First-principles data

Cu2ZnSiS4 (110) deposited on KCl (100); r2SCAN+rVV10; work of separation 0.266 J/m²; shortest distance across 2.40 Å; interface dipole 1.27 eV
trigonal SiO2 (01-11) on CsCuO (100); r2SCAN+rVV10 with HSE06 band edges; valence offset (film less substrate) -5.47 eV; conduction offset (film less substrate) 0.203 eV
MoTeSe/Mo0.5W0.5S2 vdW heterojunction; r2SCAN+rVV10 with HSE06 band edges (remark: this method failed a lab check: barrier for holes); hole barrier from the lower sheet into the upper -0.300 eV
LaPd3 (100) deposited on TiRu (110), coincidence cell 2; r2SCAN+rVV10; work of separation 3.84 J/m²; shortest distance across 2.61 Å; contact potential 0.169 eV
P21/c HfO2(111) on I4/mmm KrF2(101); r2SCAN+rVV10; work of separation 0.936 J/m²; shortest distance across 1.94 Å; interface dipole -1.00 eV
I4/mmm Sr4P2O(001) on Fd-3m Ge(111); r2SCAN+rVV10 with HSE06 band edges; valence offset (film less substrate) -1.30 eV; conduction offset (film less substrate) -0.0696 eV
Zr (0001) deposited on Sb2Se3 (100); r2SCAN+rVV10; shortest distance across 2.58 Å; interface dipole -0.250 eV
Ga2AsP (100) [zincblende (110)] on rhombohedral BaTiO3 (11-20); r2SCAN+rVV10 with HSE06 band edges; valence offset (film less substrate) 3.54 eV; conduction offset (film less substrate) 1.63 eV